Within PET-OMat-S (machine-learned potential), V7W5 [Cmmm] is found to have a lowest optical phonon frequency at Γ (imaginary shown as negative) of 69.28 1/cm.

MgAuSb [F-43m] (-1% biaxial strain parallel to (001)) was studied in PET-OMAD-S (machine-learned potential), where its lowest optical phonon frequency at Γ (imaginary shown as negative) equals 122.4 1/cm.

Ga7P5Sb2 [R3m] was studied in SevenNet-0 (machine-learned potential), where its lowest optical phonon frequency at Γ (imaginary shown as negative) equals 25.52 1/cm.

SrMoTeO6 [P312] was studied in DFT (PBEsol), where its lowest optical phonon frequency at Γ (imaginary shown as negative) equals -162.2 1/cm.

BeSnPBi [Cc] was studied in PET-OMAD-S (machine-learned potential), where its lowest optical phonon frequency at Γ (imaginary shown as negative) equals 52.37 1/cm.

Within DFT (PBEsol), TiFeCoIn [F-43m] is found to have a lowest optical phonon frequency at Γ (imaginary shown as negative) of 229.3 1/cm.

Within SevenNet-l3i5+D3(BJ) (machine-learned potential), ScPO4 [Cmcm] is found to have a lowest optical phonon frequency at Γ (imaginary shown as negative) of 117.7 1/cm.

Ir2Te [P6_3/mmc] was studied in DFT (PBEsol), where its lowest optical phonon frequency at Γ (imaginary shown as negative) equals 61.88 1/cm.

Within rigid-ion Morse (force field), MnZrO3 [R3c] is found to have a lowest optical phonon frequency at Γ (imaginary shown as negative) of 138.8 1/cm.

Within SevenNet-l3i5 (machine-learned potential), Fe2PtCo2NiGa2 [P-4m2] is found to have a lowest optical phonon frequency at Γ (imaginary shown as negative) of 77.77 1/cm.

XeF2 [I4/mmm] (at 4 GPa) was studied in r2SCAN+D3(BJ), where its lowest optical phonon frequency at Γ (imaginary shown as negative) equals 167.3 1/cm.

TaPtSi [P-62m] was studied in SevenNet-l3i5 (machine-learned potential), where its lowest optical phonon frequency at Γ (imaginary shown as negative) equals 65.51 1/cm.

Within PET-OMat-S (machine-learned potential), Ru3CuAl4 [Pmmm] is found to have a lowest optical phonon frequency at Γ (imaginary shown as negative) of 117.6 1/cm.

IrHgTe4 [P2/m] was studied in DFT (PBEsol), where its lowest optical phonon frequency at Γ (imaginary shown as negative) equals 46.37 1/cm.

Within DFT (PBEsol), Pt2Al3 [P-3m1] (+1.2% strain applied along the [0001] axis) is found to have a lowest optical phonon frequency at Γ (imaginary shown as negative) of 109.8 1/cm.

Au2Bi3 [P6_3/mmc] was studied in PET-OMat-S (machine-learned potential), where its lowest optical phonon frequency at Γ (imaginary shown as negative) equals 24.05 1/cm.